Simulation summary

We ran hybrid DFT (HSE06) on the (11-20) In3Ga2P4Sb surface (space group No. 160) (film thickness 6.2 Å) and found that its calculated smallest direct gap is 1.036 eV. When the (010) Y2CuAl3 surface (space group No. 8) (film thickness 11.1 Å) is calculated with r²SCAN+SOC, the surface energy γ is 1.41 J/m2. When K2CdGeSeS3 (space group No. 8) is calculated with DFT (PBEsol), the conduction-band effective mass is 0.53 m_e. When a neutral Au vacancy (next to 1 Au, 1 Cu and 6 Sn) in AuCuInSn3 (space group No. 156) (36 atoms per supercell) is calculated with BEEF-vdW, the density of states within about 0.4 eV of the Fermi energy is 0.397 states/eV per atom. We ran hybrid DFT (HSE06) on the (010) surface of Zn2HfO4 (space group Pbam) (9.6 Å film) and found that its calculated smallest direct gap is 4.521 eV. When neutral Te on the Ge site in Y3GeTe2 (space group No. 164) (24 atoms per supercell, pure elements as reference) is calculated with DFT-LDA (remark: doubtful: it includes the strain energy of another functional's geometry), the E_form is -0.96 eV. We ran DFT (PBEsol) on CoAl6 (space group No. 69) and found that its density of states within about 0.4 eV of the Fermi energy is 0.418 states/eV per atom. We ran hybrid DFT (HSE06) on the (110) surface of MgMo4Ir5 (space group P4/mmm) (7.8 Å film) (remark: doubtful: it includes the strain energy of another functional's geometry) and found that its surface energy γ is 3.15 J/m2. When Ga6PAs4Sb (space group No. 6) is calculated with B3PW91, the calculated max. energy gap near EF is 1.226 eV and the calculated HOMO-LUMO energy gap ΔEHL is 1.226 eV. When Cs2SnPbBr6 (space group No. 83) is calculated with DFT (r2SCAN), the average volume per atom is 40.0 Å3/atom. When RuPt8 (space group No. 139) is calculated with HISS, the calculated band gap is 0.00 eV. When InAlS2 (space group No. 12) is calculated with DFT-LDA, the lowest ω_opt(Γ) (< 0 if imaginary) is 50.50 cm-1.